DFT results

Calculations on the gas-phase reaction Al(CH3)2Cp → Al(CH3) + cyclo[CH(CH3)CHCHCHCH] with ωB97M(2)//PBE0-D3(BJ) (remark: not checked against measurements) yield a heat of reaction, ΔH, at 298 K of 223.5 kJ mol⁻¹.
With r²SCAN with HSE06 band edges + a polaron self-interaction correction, we obtain for H_O in ferroelectric lithium niobate (space group R3c, rhombohedral) (remark: this method missed its lab check on levels) a zero-phonon energy for hole capture at a centre of charge 0 of 4.19 eV, a lattice relaxation energy for hole capture by the 0 charge state of 0.88 eV, a mean phonon energy E_ph for capture of a hole by the 0 charge state of 86 meV, a lower bound on the Huang–Rhys factor S for hole capture in charge state 0 of 10.2, a classical barrier for nonradiative hole capture in charge state 0 of 3.10 eV and a spectral width of the emission at T = 300 K (h⁺ capture, initial q = 0) of 0.67 eV.
With DFT-LDA, we obtain for polar orthorhombic (Pca21) ZrO2 with Mo on 6.25% of the cation sites and compensating vacancies on 3.12% of the cation sites (stress-free, one quasi-random Zr29Mo2O64 cell) (remark: not checked against measurements) a B_VRH of 198 GPa and a Hill shear modulus, G_H of 100 GPa.
Calculations on the aqueous cleavage of the Si-N bond of SiF3-NHSiH3 (a cluster model of silicon nitride) by HF with H3O⁺ (3 further explicit waters, etchant at 1 mol/L, its parts already together, associative path) with ωB97M-V/C-PCM//B3LYP-D4 (remark: this method missed its lab check; rough, as its top isn't a saddle; ωB97M-V's Si-N barriers are far below those from measured etch rates) yield a Gibbs free energy barrier at 25 °C (largest rise from the reactants or any preceding minimum, including off-path minima) of 51.9 kJ mol⁻¹ and a log10(k_Eyring/s⁻¹) per bond at 25 °C with 1 mol/L pre-associated etchant of 3.7.